Simulation summary

formula  symmetry  system  method  remark  result
third intermediate in the aqueous cleavage of the Hf-O bond of Hf(OH)3-OZr(OH)3 (a cluster model of doped or mixed HfO2) by HF2⁻  -  3 further explicit waters, etchant at 1 mol/L, a path on which the metal first binds the new group; at this point: with the bond whole and a new group other than water on the metal  B3LYP-D4/C-PCM  -  Hf-O distance (bond to the leaving group) 2.151 Å
α-quartz SiO2  P3221  interstitial Al, with the pure elements as reservoirs  HSE06  a lower state may be missing; not checked against measurements  formation energy with Fermi level in mid gap 2.48 eV; most stable charge with Fermi level in mid gap 1 e; formation energy with Fermi level at valence band top (charge +3) -8.05 eV; formation energy with Fermi level at valence band top (charge +1) -1.43 eV; formation energy with Fermi level at valence band top (charge -1) 10.24 eV
dissociation of gaseous CF$_3$NO⁺ into CF$_3$N and O⁺  -  parent molecule: trifluoronitrosomethane  ωB97M-V//ωB97X-D3(BJ)  not checked against measurements  dissociation energy at 0 K 8.98 eV
a-InGaZnO (In:Ga:Zn = 3:1:2)  -  In atom (neighbours O at 2.05, 2.13, 2.19 and 2.26 Å; H at 1.82 Å; nearest metal In at 3.03 Å; 1.82 Å from the defect) at an O vacancy holding one H (charge +1; as H on metal; the missing O was bonded to 3 In and 1 Ga; nearest metals In at 2.0 Å, In at 2.2 Å, In at 2.3 Å, Ga at 2.8 Å and Zn at 3.2 Å)  LAK ΔSCF on r²SCAN geometries  not checked against measurements; a learned potential made the glass; without the cell's charged background, about 0.2 eV higher per unit of positive charge  core-level In 3d binding-energy shift (relative to its element's mean in the defect-free film) 0.46 eV
alpha-Al$_2$O$_3$  -  nitrogen-carbon pair (N$_\text{O}$–C$_\text{Al}$), charge -1, spin 1/2, about C1 symmetry, nucleus: O with 1 C at 1.44 Å and 3 Al at 1.94 to 2.13 Å, 1.44 Å from the atom with the most spin  PBEsol on HSE06 geometries  this charge is never the stable one  isotropic ¹⁷O hyperfine coupling a -15.7 MHz; axial ¹⁷O hyperfine coupling b (A∥ = a + 2b) -10.3 MHz; quadrupole coupling eQVzz/h of ¹⁷O -8.20 MHz; net spin on the atom (in its Voronoi cell) 0.059 electrons
melt-quenched amorphous InGaZnO$_4$ (quench rate 3 K/ps)  -  Zn atom (neighbours O at 1.92, 1.99 and 2.14 Å; H at 1.66 Å; nearest metal Ga at 2.94 Å; 1.66 Å from the defect) at an O vacancy holding two H (charge 0; as two H on metals; the missing O was bonded to 3 In and 1 Zn; nearest metals Zn at 1.9 Å, In at 2.2 Å, In at 2.2 Å, In at 2.3 Å and Ga at 3.1 Å)  r2SCAN  not checked against measurements; a learned potential made the glass; with the core hole its sign may differ  initial-state Zn 1s binding-energy shift (relative to its element's mean in the defect-free film) 0.50 eV; initial-state Zn 1s binding-energy shift (relative to the same atom without the defect) 0.48 eV
ligand redistribution PtF$_6$(g) + Al(CH$_3$)$_3$(g) → Pt(CH$_3$)F$_5$(g) + Al(CH$_3$)$_2$F(g)  -  -  ωB97M-V//ωB97X-D3(BJ)  not checked against measurements; a species has a lower, rearranged form; strong spin-orbit coupling is left out; a species is a high-lying triplet, not what would really form  reaction enthalpy at 298 K -314.6 kJ/mol; Gibbs energy of reaction at 100 °C and 1 bar -333.5 kJ/mol; Gibbs energy of reaction at 200 °C and 1 bar -338.4 kJ/mol; Gibbs energy of reaction at 300 °C and 1 bar -343.2 kJ/mol; Gibbs energy of reaction at 400 °C and 1 bar -348.0 kJ/mol
aqueous Ga-P scission with HCl as the etching species (GaCl$_2$(H$_2$O)-PH$_2$ cluster for GaP)  -  3 more waters included explicitly, 1 mol dm⁻³ etchant with its components already associated, metal first takes up the new ligand  ωB97M-V/C-PCM//B3LYP-D4  this method missed its lab check; the change with temperature is unreliable; the metal has fewer neighbors than in many solids, so may react far more easily than its film; the metal may hold too few waters; ωB97M-V's barriers on metals are below measured ones  log10 of the Eyring rate per bond in s⁻¹ (80 °C, 1 mol/L of preassociated etchant) 6.2
thermal ALD of Ir on Ir(211) from Ir(C2H4)2Cp, then O3  -  doses: 10 Pa for 2 s then 100 Pa for 10 s, with 5 s purges  a mean-field microkinetic model on rev-vdW-DF2 (worse than guessing on published processes)  this model missed its lab check; every site acts as a step edge in the model; the precursor already loosens a ligand as it lands; the model has no sink for the precursor's carbon, so any that stays limits growth; saturation is unsure, as dense layers rebuild the surface; etching; that may be false, as this functional puts deposition too far uphill; the outcome rests on a by-product's vapour pressure, which is very unsure; etching may be this functional's error  net Ir growth per cycle (400 °C) -3.9 atoms/nm²
GaN  -  vacancy-oxygen pair (v$_\text{Ga}$–O$_\text{N}$), charge +1, spin 3/2, about Cs symmetry, nucleus: Ga with 4 N at 1.93 to 1.95 Å, 1.93 Å from the atom with the most spin  r²SCAN on HSE06 geometries  a state with opposed spins is lower; the ground state is unsure; the isotropic part lacks core polarization; in a test radical the isotropic part was over 25% off the all-electron value  isotropic ⁶⁹Ga hyperfine coupling a -34.7 MHz; axial ⁶⁹Ga hyperfine coupling b (A∥ = a + 2b) 0.41 MHz
initially clean Al(110) after adsorption of 8.9 Cl atoms per nm²  -  reaction HCl(g) → Cl(surface) + 1/2 H2(g), simulation cell with a 0.90 nm² cross-section parallel to the surface  rev-vdW-DF2//r²SCAN+rVV10  r2SCAN+rVV10 missed its lab check; a rebuilt layer, which a real surface needn't reach  mean reaction energy (from zero up to this coverage) -1.44 eV
atomic N adsorbed on Si0.5Ge0.5(100), with OH on each dimer's Si and H on its Ge, on alternate sides of the row  -  coverage 0.82 per nm²  r²SCAN+rVV10  not checked against measurements; the gap nearly closes, so it's sensitive to the cell and method; one random arrangement of the alloy; a bond of the surface opens  adsorption energy (negative if bound) -4.60 eV; adsorption energy (against half a free N2 molecule) 0.19 eV
gas-phase HfCl(OH)⁺ production via e⁻ + HfCl(OH)$_2$ → HfCl(OH)⁺ + OH + 2e⁻  -  -  ωB97M-V//ωB97X-D3(BJ)  not checked against measurements  thermochemical threshold energy at 0 K 12.62 eV
Hf(N(CH3)2)3(NH2) adsorbed on Hf/N-terminated HfN(100)  -  -  rev-vdW-DF2  -  shortest bond from adsorbate Hf to surface N 2.21 Å; shortest bond from adsorbate Hf to surface Hf 3.16 Å; shortest bond from adsorbate N to surface Hf 2.27 Å; longest Hf-N bond length within the adsorbate 2.31 Å; longest C-N bond length within the adsorbate 1.47 Å; Hf-C bond length within the adsorbate 2.75 Å
fcc Cu(111) / fcc Rh(111) interface  -  min. energy of 3 small samples, bottom → top, 13:12 in-plane cells, strain ε$_{max}$ = 1.1%, twist θ = 16° between close-packed rows, ~25 at.% randomly swapped between the two interface planes  RPBE  the same calculation in r2SCAN missed its lab check; the mixing is imposed, and needn't be stable  work of adhesion (between the lower Cu and the upper Rh, including the energy of unmixing) 2.33 J/m²
adsorbed CH$_3$N(C)CHC on Co(0001)  -  -  r²SCAN+rVV10//rev-vdW-DF2  the same calculation in rev-vdW-DF2 missed its lab check  formation energy (against CH4(g), NH3(g) and H2(g)) 5.82 eV